## PaZrCo(013) slab (Fddd), spin polarisation off
DFT-r2SCAN results
surface energy: 1.66 J/m²